Calculated properties

TaPt2SSe5 [#156], (0001) plane strained biaxially by +1.6% by r2SCAN+D3(BJ) => strain normal to the (0001) plane -2.256 %